{"formula": "gas-phase pre-insertion complex of ReCl5 and SiCl2 leading to Re(SiCl3)Cl4", "case": "triplet spin state", "xc": "ωB97X-D3(BJ)", "r(Re–Cl) of the scissile bond [angstrom]": 2.46, "Mayer bond order of the reaction's scissile Re–Cl bond": 0.57, "r_Re–Si (bond formed during the reaction) [angstrom]": 3.43, "Mayer bond order (MBO) of the Re–Si bond created during the reaction": 0.02, "r_Si–Cl (bond formed during the reaction) [angstrom]": 2.34, "Mayer bond order (MBO) of the Si–Cl bond created during the reaction": 0.66}